Calculated properties

At the HSE06 level, a silicon–vacancy defect pair (Si_B–V_N) in h-BN (at the measured lattice, charge -1, spin 1/2, about C2 symmetry, nucleus: B with 3 N at 1.40 to 1.44 Å, 4.13 Å from the atom with the most spin, mean of 2 alike) shows a CQ(¹¹B) of 3.78 MHz, a quadrupole asymmetry parameter of 0.12, an atomic spin population (Voronoi partitioning) of 0.006 electrons, an atomic s spin population ρs (PAW sphere) of 0.001 electrons and a p contribution to the site's PAW-sphere spin magnetisation of 0.004 electrons.